First-principles data

(O2)_i in a-InGaZnO4 (3 K/ps quench) (averaged over sites neighbouring voids) was studied in hybrid DFT (HSE06) (remark: a learned potential made the glass; not checked against measurements; it may sooner change its charge at most sites; a lower hop is often missed; one hop doesn't show how mobile it is; the sites that gave a value needn't be typical), where its lowest single-hop barrier (charge 0, O2 moves to another place) equals 1.69 eV.